formula; functional; remark; Cahill-Pohl lower limit to the thermal conductivity at 300 K [W/mK]; Cahill-Pohl minimum thermal conductivity at high temperature [W/mK]; longitudinal sound velocity [km s⁻¹]; transverse acoustic velocity [km s⁻¹]
melt-quenched amorphous AsSbTeSe (atomic ratio As:Sb:Te:Se = 26:31:11:32); r2SCAN+rVV10; "a learned potential made the glass; its conductivities tend to be high"; 0.27; 0.27; 2.28; 1.23
melt-quenched amorphous Si:H (69 at.% Si and 31 at.% H, mass density 1.891 g cm⁻³); r2SCAN+rVV10; a learned potential made the glass; 0.97; 1.1; 6.21; 3.65
melt-quenched amorphous Hf–Nb–O (20.5 at.% Hf, 11 at.% Nb and 68.5 at.% O); r2SCAN+rVV10; a learned potential made the glass; 0.93; 1.0; 4.90; 2.55
amorphous Ta76Ba15Ge9 oxide; r2SCAN+rVV10; a learned potential made the glass; 0.70; 0.74; 3.77; 2.09
melt-quenched amorphous GeTeSe (atomic ratio Ge:Te:Se = 19:47:34); r2SCAN+rVV10; "a learned potential made the glass; its conductivities tend to be high"; 0.24; 0.25; 2.21; 1.19
amorphous Ge32P12S38Te18; r2SCAN+rVV10; "a learned potential made the glass; its conductivities tend to be high"; 0.37; 0.37; 2.87; 1.62
melt-quenched amorphous Al–Ti–Ba–O (26.9 at.% Al, 7.5 at.% Ti, 5.1 at.% Ba and 60.5 at.% O); r2SCAN+rVV10; a learned potential made the glass; 1.1; 1.3; 6.25; 3.38
melt-quenched amorphous Si–Al–O–N (28.8 at.% Si, 13 at.% Al, 20.4 at.% O and 37.8 at.% N); r2SCAN+rVV10; a learned potential made the glass; 1.5; 2.1; 8.89; 5.12
melt-quenched amorphous Si–Zr–O (31.7 at.% Si, 1.7 at.% Zr and 66.7 at.% O); r2SCAN+rVV10; a learned potential made the glass; 1.0; 1.1; 5.69; 3.40
melt-quenched amorphous SiC:H (31 at.% Si, 43 at.% C and 26 at.% H, mass density 2.373 g cm⁻³); r2SCAN+rVV10; a learned potential made the glass; 1.7; 2.6; 9.55; 5.82
melt-quenched amorphous Si–Al–O–N (26.4 at.% Si, 13 at.% Al, 37.6 at.% O and 23.1 at.% N); r2SCAN+rVV10; a learned potential made the glass; 1.4; 1.9; 8.24; 4.69
melt-quenched amorphous Si–Al–O–N (39.8 at.% Si, 2.1 at.% Al, 8.7 at.% O and 49.4 at.% N); r2SCAN+rVV10; a learned potential made the glass; 1.5; 2.3; 9.64; 5.56